DFT results

| Crystal | Space group | Method | Remark | Result |
|---|---|---|---|---|
| cubic Cu$_{3}$NiP$_{4}$Ru$_{4}$ | P-43m | WC | doubtful | density of electronic states g(E) within roughly 0.4 eV on either side of the Fermi level 0.413 states/eV per atom |
| tetragonal C$_{2}$FeMnY$_{4}$Zn$_{2}$ | I4/mmm | HSE | - | density of electronic states g(E) within roughly 0.4 eV on either side of the Fermi level 0.437 states/eV per atom; spin polarization near the Fermi level 25.29 %; maximum local spin moment 3.688 μB |
| tetragonal Au$_{2}$LaY$_{2}$Zn | I4mm | TASK | - | density of electronic states g(E) within roughly 0.4 eV on either side of the Fermi level 0.566 states/eV per atom |
| orthorhombic Ag$_{2}$Cu$_{2}$LaLuZn$_{6}$ | Imm2 | HSEsol | - | density of electronic states g(E) within roughly 0.4 eV on either side of the Fermi level 0.385 states/eV per atom |
| monoclinic Ca$_{3}$CuFe$_{2}$O$_{6}$ | C2/m | MS-B86bl | - | density of electronic states g(E) within roughly 0.4 eV on either side of the Fermi level 0.183 states/eV per atom; spin polarization near the Fermi level -26.24 %; maximum local spin moment 3.235 μB |
| cubic Au$_{4}$Bi$_{3}$Ca$_{4}$Sb | P-43m | GGA-PBEsol | - | density of electronic states g(E) within roughly 0.4 eV on either side of the Fermi level 0.132 states/eV per atom; Hill shear modulus 28.89 GPa; E$_{Hill}$ 74.84 GPa; maximum zone-centre vibrational frequency of the computational cell 194.2 1/cm; energy relative to the composition-weighted average of AuCaBi and AuCaSb in their F-43m forms 1.912 meV/atom; ν$_{VRH}$ 0.295 |
| A15 Mo$_{3}$Si | Pm-3n | BEEF-vdW | - | density of electronic states g(E) within roughly 0.4 eV on either side of the Fermi level 0.480 states/eV per atom |
| cubic In$_{3}$MgO | Pm-3m | GGA-PBEsol | - | density of electronic states g(E) within roughly 0.4 eV on either side of the Fermi level 0.472 states/eV per atom; maximum zone-centre vibrational frequency of the computational cell 246.1 1/cm |
| tetragonal Fe$_{2}$MoNSc | P4/mmm | WC | - | density of electronic states g(E) within roughly 0.4 eV on either side of the Fermi level 0.847 states/eV per atom; maximum local spin moment 1.982 μB |
| monoclinic Nb$_{3}$TaV | Cm | r²SCAN | - | density of electronic states g(E) within roughly 0.4 eV on either side of the Fermi level 1.411 states/eV per atom; maximum zone-centre vibrational frequency of the computational cell 200.2 1/cm; energy relative to the composition-weighted average of TaNb$_{4}$ and TaV$_{4}$ in their I4/m forms 34.73 meV/atom |
| TiTe3 | P21/m | vdW-DF3-opt2 | - | density of electronic states g(E) within roughly 0.4 eV on either side of the Fermi level 0.396 states/eV per atom |
| monoclinic Ag$_{2}$CoRhTe$_{8}$ | C2/m | r2SCAN+rVV10 | - | density of electronic states g(E) within roughly 0.4 eV on either side of the Fermi level 0.381 states/eV per atom; energy relative to the composition-weighted average of RhAgTe$_{4}$ and CoAgTe$_{4}$ in their P2/m forms -0.948 meV/atom |